* rock salt magnesium oxide, Sc_Mg–V_O, q = 0, S = 1/2, approximately C_2v symmetry: r2SCAN on HSE06 geometries net spin on all the Mg atoms 0.19 electrons, net spin on all the O atoms 0.16 electrons, net spin on all the Sc atoms 0.65 electrons